Computed values

DFT-PBEsol predicts that monoclinic (P21/c) HfO2 with N on 3.12% of the anion sites and compensating vacancies on 1.56% of the O sites (clamped to the polar phase's (001) plane at +2% biaxial strain, in its own lowest orientation, Hf32O61N2 cell) (remark: not checked against measurements) has a shortest edge length of the pseudo-cubic unit cell of 5.120 Å, an intermediate pseudocubic lattice parameter of 5.121 Å and a longest cell edge in the pseudocubic setting of 5.329 Å.

r²SCAN+rVV10 predicts that non-polar orthorhombic (Pbcn) HfO2 with Ta on 3.12% of the cation sites and N on 1.56% of the anion sites (stress-free, one quasi-random Hf31TaO63N cell) (remark: not checked against measurements) has a shortest edge length of the pseudo-cubic unit cell of 4.897 Å, an intermediate pseudocubic lattice parameter of 5.199 Å and a longest cell edge in the pseudocubic setting of 5.713 Å.

DFT-PBEsol predicts that the polar Pca2₁ phase of ZrO2 with 3.12 cat.% Ca and compensating vacancies on 1.56% of O sites (coherent with the (111) plane of the polar phase at +1% biaxial strain, in its own most stable orientation, one SQS supercell (Zr31CaO63)) (remark: not checked against measurements) has a shortest edge length of the pseudo-cubic unit cell of 5.076 Å, an intermediate pseudocubic lattice parameter of 5.104 Å and a longest cell edge in the pseudocubic setting of 5.281 Å.

r²SCAN+rVV10 gives antipolar orthorhombic (Pbca) HfO2 with Y on 12.5% of the cation sites and compensating vacancies on 3.12% of the O sites, with the dopants filling adjacent cation planes in turn, normal to the polar phase's a axis (variable-cell relaxation to zero stress, Hf28Y4O62 supercell) a shortest edge length of the pseudo-cubic unit cell of 5.053 Å, an intermediate pseudocubic lattice parameter of 5.093 Å and a longest cell edge in the pseudocubic setting of 5.233 Å.

DFT (r2SCAN) gives the monoclinic polymorph of Hf0.5Zr0.5O2 (space group P21/c) (coherent with the (111) plane of the polar phase at +2% biaxial strain, in its own most stable orientation, one SQS supercell (Hf16Zr16O64)) (remark: not checked against measurements) a shortest edge length of the pseudo-cubic unit cell of 4.966 Å, an intermediate pseudocubic lattice parameter of 5.132 Å and a longest cell edge in the pseudocubic setting of 5.331 Å.

DFT (LDA) predicts that titanium-doped HfO2, antipolar orthorhombic phase (Pbca), dopant concentration 6.25% of cation sites (coherent with the (111) plane of the polar phase at +3% biaxial strain, in its own most stable orientation, one SQS supercell (Hf30Ti2O64)) (remark: not checked against measurements) has a shortest edge length of the pseudo-cubic unit cell of 5.006 Å, an intermediate pseudocubic lattice parameter of 5.042 Å and a longest cell edge in the pseudocubic setting of 5.227 Å.

DFT-PBEsol predicts that non-polar orthorhombic (Pbcn) HfO2 with Si on 12.5% of the cation sites, with the dopants filling adjacent cation planes in turn, normal to the polar phase's a axis (variable-cell relaxation to zero stress, Hf28Si4O64 supercell) (remark: not checked against measurements) has a shortest edge length of the pseudo-cubic unit cell of 4.826 Å, an intermediate pseudocubic lattice parameter of 5.149 Å and a longest cell edge in the pseudocubic setting of 5.584 Å.

DFT (r2SCAN) predicts that monoclinic (P21/c) Hf0.5Zr0.5O2 with Zn on 6.25% of the cation sites and compensating vacancies on 3.12% of the O sites (stress-free, one quasi-random Hf15Zr15Zn2O62 cell) (remark: not checked against measurements) has a shortest edge length of the pseudo-cubic unit cell of 5.142 Å, an intermediate pseudocubic lattice parameter of 5.186 Å and a longest cell edge in the pseudocubic setting of 5.309 Å.

DFT-PBEsol predicts that Al,Ta co-doped antipolar orthorhombic Pbca HfO2 with 12.5% Al and 12.5% Ta on the cation sites (fully relaxed, single Hf24Al4Ta4O64 SQS) (remark: not checked against measurements) has a shortest edge length of the pseudo-cubic unit cell of 4.929 Å, an intermediate pseudocubic lattice parameter of 5.002 Å and a longest cell edge in the pseudocubic setting of 5.160 Å.

r²SCAN+rVV10 gives the monoclinic polymorph of ZrO2 (space group P21/c) (lattice-matched to the polar phase's (101) plane under -1% biaxial strain, in its own preferred orientation by energy) (remark: not checked against measurements; the monoclinic phase is strongly distorted) a shortest edge length of the pseudo-cubic unit cell of 5.010 Å, an intermediate pseudocubic lattice parameter of 5.190 Å and a longest cell edge in the pseudocubic setting of 5.482 Å.

DFT (LDA) gives tetragonal (P42/nmc) Hf0.5Zr0.5O2 with Sc on 6.25% of the cation sites and compensating vacancies on 1.56% of the O sites (clamped to the polar phase's (111) plane at 0% biaxial strain, in its own lowest orientation, one quasi-random Hf15Zr15Sc2O63 cell) (remark: not checked against measurements) a shortest edge length of the pseudo-cubic unit cell of 5.014 Å, an intermediate pseudocubic lattice parameter of 5.015 Å and a longest cell edge in the pseudocubic setting of 5.104 Å.

DFT (r2SCAN) gives La/Nb co-substituted Hf0.5Zr0.5O2 (monoclinic, P21/c) with cation fractions of 12.5% and 12.5%, respectively (fully relaxed, single Hf12Zr12La4Nb4O64 SQS) (remark: not checked against measurements) a shortest edge length of the pseudo-cubic unit cell of 5.201 Å, an intermediate pseudocubic lattice parameter of 5.229 Å and a longest cell edge in the pseudocubic setting of 5.424 Å.